When GaNiP [#216] is calculated with GGA-PBEsol, the lowest Γ-point phonon frequency excluding acoustic modes (imaginary reported as negative) is 219.3 cm-1, the electron-phonon coupling constant λ is 0.405 and the electron mean free path at 300 K is 6.791 nm.
When GeGa₂Te₄ [#166] is calculated with rVV10, the lowest Γ-point phonon frequency excluding acoustic modes (imaginary reported as negative) is -54.88 cm-1.